rubidium tin trichloride (space group No. 38), (010) slab, 15.2 Å film; PBEsol+D3 (remark: doubtful: it includes the strain energy of another functional's geometry); surface energy σ: 0.1 J/m²
CuNiP (space group F-43m), Co substituting for Ni, 1 in 8; LDA; DOS within ~0.4 eV of E_F: 0.606 states/eV per atom
Pt₂Ru (space group No. 139), neutral missing Ru atom (VRu), 27-atom cell; EV93; DOS within ~0.4 eV of E_F: 1.262 states/eV per atom
AgAl₈ (space group No. 139), (110) slab, 12.1 Å film; HSE06; calculated bandgap energy: 0.0 eV
barium disilicide (space group No. 191), (10-11) slab, 11.6 Å film; LDA (remark: doubtful); DOS within ~0.2 eV of E_F: 0.472 states/eV per atom
ScZr3Zn8 (space group P3m1), Ta substituting for Zr (next to 12 Zn and 4 Zr), 1 in 9; HSE06 (remark: doubtful: it includes the strain energy of another functional's geometry); substitution energy E_sub: 0.6 eV
Co6Pd (space group R-3m); r2SCAN; magnetization M: 1.6 μB/atom
La3AgSiSe7 (space group P63), Sb substituting for Se (site 1 of 3), 1 in 28; r2SCAN; calculated largest eigenvalue gap in the neighborhood of the Fermi level: 1.423 eV; calculated electronic gap between occupied and empty levels: 0.000 eV
Ta6Cr5Mn (space group Immm); PBEsol; DOS within ~0.4 eV of E_F: 0.918 states/eV per atom; polycrystalline shear modulus in the Voigt-Reuss-Hill approximation: 83.65 GPa; isotropic Young's modulus in the Voigt–Reuss–Hill (VRH) scheme: 225.0 GPa; Poisson's ratio (Voigt–Reuss–Hill average): 0.345; longitudinal wave speed c_L in a polycrystal: 5.099 km s⁻¹; polycrystalline transverse sound velocity: 2.481 km s⁻¹
MoPd2Au2 (space group P-3m1); HSE06; DOS within ~0.4 eV of E_F: 0.557 states/eV per atom
Ga₄Ir₂Rh (space group No. 139), Rh-site Ru (RuRh), 1 in 4; PET-OMat-S (machine-learned potential); substitution energy E_sub: 0.5 eV
As₄Ga₅P (space group No. 44), (100) slab, 7.9 Å film; LDA (remark: doubtful: it includes the strain energy of another functional's geometry); surface energy σ: 0.8 J/m²
strontium pyrovanadate (space group No. 2), neutral Sr self-interstitial (Srᵢ), 44-atom cell; HSE06; calculated largest eigenvalue gap in the neighborhood of the Fermi level: 2.196 eV; calculated electronic gap between occupied and empty levels: 2.196 eV; total magnetization of the cell: 2 Bohr magnetons; max. atomic spin moment m_s: 0.769 Bohr magnetons
Si₈Ta₂Ti₃Zr₃ (space group No. 6), neutral missing Ti atom (VTi) (site 1 of 3), 32-atom cell, from the pure elements; r2SCAN+SOC (remark: doubtful: it includes the strain energy of another functional's geometry); E_form: 2.6 eV
LiNaO₄Ru₂ (space group No. 43); PBEsol; calculated bandgap energy: 0.0 eV
CdGa₂GeO₆ (space group No. 15), (001) slab, 10.5 Å film; LDA; E_vac − E_VBM: 7.2 eV
CdMg₃Se₆Zn₂ (space group No. 8), neutral missing Se atom (VSe) (site 6 of 6), 36-atom cell, from the pure elements; r2SCAN; E_form: 4.2 eV
BaCo₃NiO₈ (space group No. 166); HSE06 (remark: doubtful: the k-points may have missed a band edge, or a crossing of bands); calculated electronic gap between occupied and empty levels: 0.894 eV
BiPdSe (space group No. 156), neutral Se on the Pd site (SePd), 27-atom cell; r2SCAN+SOC; DOS within ~0.4 eV of E_F: 0.450 states/eV per atom
spinel MnS₄Sc₂, neutral Sc on the Mn site (ScMn), 28-atom cell; r2SCAN (remark: not the ground state; doubtful: the moment doesn't fit the electron count, so bands are partly filled on this k-mesh); total magnetization of the cell: 14.56 Bohr magnetons; max. atomic spin moment m_s: 4.337 Bohr magnetons
S₈Sc₆Zr (space group No. 225); r2SCAN; DOS within ~0.4 eV of E_F: 0.523 states/eV per atom
Mg5Zn4 (space group I4/mmm), (100) surface, 4.4 Å film; r2SCAN; DOS within ~0.2 eV of E_F: 0.474 states/eV per atom
GaHgITe, Ga-site Zn (ZnGa) in a sheet, 1 in 9; HISS (remark: doubtful); electron affinity χ: 5.3 eV
N₄Sc₂Zr₃ (space group No. 164), Sc-site Bi (BiSc), 1 in 8; PBEsol; substitution energy E_sub: 7.5 eV
Pd₂Ti (space group No. 139); SG4; DOS within ~0.4 eV of E_F: 0.653 states/eV per atom
Au₂BiPd₂ (space group No. 127), (100) slab, 10.8 Å film; r2SCAN+SOC; DOS within ~0.2 eV of E_F: 0.491 states/eV per atom
orthorhombic barium indate, In-site Tl (TlIn) (4-fold site), 1 in 8; vdW-DF2 (remark: doubtful: it includes the strain energy of another functional's geometry); substitution energy E_sub: 2.2 eV
CsMg2Zn2As3 (space group P-4m2), neutral As vacancy (4-fold site), 32-atom cell, from the pure elements; MACE-MPA-0+D3(BJ) (machine-learned potential); E_form: 1.9 eV
AsPtSr (space group No. 187), (11-20) slab, 10.6 Å film; r2SCAN+SOC; DOS within ~0.2 eV of E_F: 0.477 states/eV per atom
Ag₄LaMg₅ (space group No. 123); PBEsol; min. optical phonon freq. at Γ (imag. as negative): 49.55 1/cm
Ni₂Si₂Ta (space group No. 69); HISS; calculated bandgap energy: 0.0 eV
Ir2ZnGa (space group P4/mmm), (110) surface, 8.5 Å film; TM; DOS within ~0.2 eV of E_F: 0.556 states/eV per atom